Q: What does harmonic transition-state theory on optB88-vdW//rev-vdW-DF2 give for the reaction Mo(CH2CHCH2)Cp(CO)2* + O* → Mo(CH2CCH2)Cp(CO)2* + OH* on Mo(321) (remark: the same calculation in rev-vdW-DF2 missed its lab check on barriers; the barrier may be far too high, as the path may not begin at the reactant's lowest pose; only an estimate, as no saddle converged)?
A: The log10 of the forward rate coefficient in s⁻¹ per surface site at 200 °C, for unit coverages of the reactants is -3.6, the log10 of the forward rate coefficient in s⁻¹ per surface site at 300 °C, for unit coverages of the reactants is -0.5, the log10 of the forward rate coefficient in s⁻¹ per surface site at 400 °C, for unit coverages of the reactants is 1.7 and the log10 kb (s⁻¹ per site, unit coverages) at 300 °C is 1.4.

Task: estimate the harmonic transition-state theory on rev-vdW-DF2 result for CH3 loss from Si(CH3)(OC(CH3)(CHC(CH3)(O)))* on Ru(0001) to give SiOC(CH3)(CHC(CH3)(O))* and CH3* (remark: this method missed its lab check on barriers).
Answer: log10 of the forward rate coefficient in s⁻¹ at 200 °C -1.9, log10 of the forward rate coefficient in s⁻¹ at 300 °C 0.7, log10 of the forward rate coefficient in s⁻¹ at 400 °C 2.5 and log10 kb (s⁻¹ per site, unit coverages) at 300 °C 3.4